First-principles data

Within r²SCAN+rVV10, monoclinic BaK5I6 (space group #12) is found to have a formation energy of -1.61 eV per atom.